Computed values

InGaZnO4 (amorphous), O atom (bonded to 1 Ga and 3 Zn; 2.94 Å from the defect) at an O vacancy holding one H (charge -1; as H on metal; the missing O was bonded to 1 In, 1 Ga and 1 Zn; nearest metals In at 1.6 Å, Ga at 1.7 Å, Zn at 2.5 Å, Zn at 2.7 Å and Ga at 3.7 Å)
functional: LAK on r²SCAN geometries
remark: such values missed their lab check; a learned potential made the glass; metals trap two of the electrons, and in HSE06 such forms are almost never as stable as charge +1
¹⁷O quadrupole coupling constant (C_Q): -2.02 MHz